Computed values

Task: estimate the DFT-LDA result for the (001) surface of TaNb2Ge6 (C222) (20.2 Å film).
Answer: mean density of states in a window of roughly ±0.2 eV centred on EF 0.562 states/eV per atom

Task: estimate the BEEF-vdW result for a thin (101)-oriented layer of Al5Co4Ru (~11 Å slab cut parallel to the {510} planes of the cubic parent structure).
Answer: mean density of states in a window of roughly ±0.2 eV centred on EF 0.553 states/eV per atom, spin polarisation near the Fermi level -7.28 % and largest local magnetic moment (spin contribution) 1.465 Bohr magnetons

Task: estimate the HSE06 hybrid DFT result for CaRuY2 (P4/mmm, No. 123).
Answer: mean density of states in a window of roughly ±0.2 eV centred on EF 0.467 states/eV per atom

Task: estimate the r2SCAN meta-GGA result for Bi2SnZn (I-42d, No. 122).
Answer: mean density of states in a window of roughly ±0.2 eV centred on EF 0.056 states/eV per atom